{"formula": "Au4Hf", "sg": "I4/m, #87", "case": "under uniaxial strain of +1% in the [001] direction", "xc": "MS1", "electronic density of states near the Fermi level (within about 0.2 eV) [states/eV per atom]": 0.253, "E_strained − E_unstrained [meV per atom]": 0.374, "stress along the uniaxial loading direction (positive for tension) [GPa]": 0.716}
{"formula": "ZnFeLa2O6", "sg": "R-3, #148", "case": "at p = 5 GPa", "xc": "AM05", "electronic density of states near the Fermi level (within about 0.2 eV) [states/eV per atom]": 0.576, "spin polarization ratio near the Fermi energy [%]": -99.98, "max. atomic spin moment ms [μB]": 1.691}
{"formula": "InGaBi2", "sg": "I-42d", "xc": "GAM", "electronic density of states near the Fermi level (within about 0.2 eV) [states/eV per atom]": 0.135}
{"formula": "Sc4SnC2Sb", "sg": "P-6m2", "xc": "DFT (PBEsol)", "electronic density of states near the Fermi level (within about 0.2 eV) [states/eV per atom]": 0.365, "GH [GPa]": 68.39, "Hill-averaged Young's modulus [GPa]": 168.0, "C11 [GPa]": 205.3, "C12 [GPa]": 62.18, "C13 [GPa]": 48.57}